Calculated properties

| Crystal | Space group | System | Theory | Remark | Result |
|---|---|---|---|---|---|
| Ru(0001)-p(2×2)-O (θ = 1/4, hcp sites) | - | O atom (bonded to H and C, and to Ru of the surface; donating an H bond to O) of intact adsorbed BuOH, coverage 0.99 per nm² | r2SCAN on r2SCAN+rVV10 geometries | - | Bader charge of O (ground state) -1.19 e; Bader charge of O (with the core hole, counting its charge) -0.80 e; adsorbate's gain of Bader electrons with the core hole (which overstates the charge transfer) 0.32 |
| InGaZnO4 | P2/m, no. 10 | H–O defect pair (H_{i}–O_{i}), Ga and Zn ordered in rows, charge -1, atom: O with 1 H at 0.96 Å, 1 Ga at 1.92 Å, 2 Zn at 1.93 to 1.94 Å and 3 O at 2.35 to 2.40 Å, part of the defect | r2SCAN | - | Bader charge of O (ground state) -1.26 e |
| quartz (SiO2) | P3_221, no. 154 | Li at an interstitial site (Li_{i}), charge +1, atom: O with 2 Si at 1.65 Å and 1 Li at 1.98 Å, 2.0 Å from the defect | r2SCAN | - | Bader charge of O (ground state) -1.63 e; change in the Bader charge of O (from the perfect crystal) -0.01 e |
| bare Cu(111) | - | O atom (bonded to H and O, and to Cu of the surface) of intact adsorbed H2O2, coverage 1.14 per nm² | r2SCAN on r2SCAN+rVV10 geometries | at best metastable, as a reacted form is lower | Bader charge of O (ground state) -0.68 e; Bader charge of O (with the core hole, counting its charge) -0.57 e; adsorbate's gain of Bader electrons with the core hole (which overstates the charge transfer) 0.75 |
| monoclinic HfO2 | - | Rh at the Hf position (Rh_{Hf}), charge -3 | r2SCAN | - | Bader charge of O (one atom 2.0 Å from the defect's centre, the lower in value of 2 sorts there) -1.27 e; Bader charge of O (one atom 2.0 Å from the defect's centre, the higher in value of 2 sorts there) -1.19 e; Bader charge of O (mean over 2 atoms 2.1 Å from the defect's centre) -1.25 e; Bader charge of Hf (one atom 2.7 Å from the defect's centre) 2.56 e; Bader charge of Hf (one atom 3.0 Å from the defect's centre) 2.60 e; Bader charge of O (mean over 2 atoms 3.1 Å from the defect's centre, the lower in value of 2 sorts there) -1.29 e |
| Ir(111), with a quarter layer of O in fcc hollows (2×2) | - | surface O atom (bonded to Ir, and to C of the adsorbate; 0.8 Å above the adsorbate-free surface's top heavy atom) beside reacted EtCOOH (split into C3H5O (on Ir and O) and OH (on Ir)), coverage 0.98 per nm² | r2SCAN on r2SCAN+rVV10 geometries | other products may be lower | Bader charge of O (ground state) -1.12 e; Bader charge of O (with the core hole, counting its charge) -0.71 e |
| corundum (Al2O3) | - | C–Zn defect pair (C_{Al}–Zn_{Al}), charge 0 | r2SCAN | - | Bader charge of O (one atom 0.9 Å from the defect's centre) -1.34 e; Bader charge of O (one atom 1.9 Å from the defect's centre) -1.39 e; Bader charge of O (one atom 2.0 Å from the defect's centre) -1.63 e; Bader charge of O (one atom 2.2 Å from the defect's centre) -1.60 e; Bader charge of O (one atom 2.7 Å from the defect's centre, the lower in value of 2 sorts there) -1.62 e; Bader charge of O (one atom 2.7 Å from the defect's centre, the higher in value of 2 sorts there) -1.41 e |
| baddeleyite (ZrO2) | - | vacancy–H defect pair (Va_{Zr}–H_{i}), charge -3 | r2SCAN | - | Bader charge of O (one atom 1.5 Å from the defect's centre) -1.35 e; Bader charge of O (one atom 1.9 Å from the defect's centre) -1.24 e; Bader charge of O (one atom 2.3 Å from the defect's centre) -1.23 e; Bader charge of O (one atom 2.6 Å from the defect's centre) -1.30 e; Bader charge of O (one atom 2.7 Å from the defect's centre) -1.28 e; Bader charge of O (one atom 2.8 Å from the defect's centre) -1.30 e |
| ordered Hf0.5Zr0.5O2 | Pc, no. 7 | N at the O position (N_{O}), polar orthorhombic phase, Hf and Zr in alternate (001) planes, charge +1, on the O site with 2 Hf at 2.04 to 2.13 Å and 1 Zr at 2.17 Å | r2SCAN | - | Bader charge of O (one atom 1.5 Å from the defect's centre) -0.93 e; Bader charge of Hf (one atom 2.1 Å from the defect's centre) 2.62 e; Bader charge of Hf (one atom 2.2 Å from the defect's centre) 2.59 e; Bader charge of Zr (one atom 2.3 Å from the defect's centre) 2.65 e; Bader charge of O (mean over 3 atoms 2.7 Å from the defect's centre) -1.32 e; Bader charge of O (one atom 2.8 Å from the defect's centre) -1.32 e |
| hydroxylated wurtzite ZnO(10-10), with 3.0 terminal OH, 3.0 bridging OH and 3.0 H2O per nm² | - | surface O atom (bonded to H and 3 Zn; donating an H bond to O; 1.6 Å below the surface's top heavy atom; one of 4 alike) | r2SCAN on r2SCAN+rVV10 geometries | - | Bader charge of O (ground state) -1.30 e; Bader charge of O (with the core hole, counting its charge) -0.83 e |
| hydroxylated (0001) surface of hexagonal La2O3 with 10.0 OH groups per nm² | - | surface O atom (bonded to H and 2 La, and to Hf of the adsorbate; level with the adsorbate-free surface's top heavy atom) beside the adsorbed product of the step O-H* + O-Hf(NEtMe)3* → (O)2Hf(NEtMe)2* + HNEtMe (earlier: Hf(NEtMe)4 binds at O-H and loses NEtMe as HNEtMe), coverage 0.83 per nm² | r2SCAN on r2SCAN+rVV10 geometries | one of several forms of this termination; the surface is metastable, as it has a lower form; the product may have lower forms; a little less sure, as it converged slowly | Bader charge of O (with the core hole, counting its charge) -0.83 e |